We ran r²SCAN on SnGeO4 in #109 and found that its ⟨ħω_LO⟩ is 73 meV.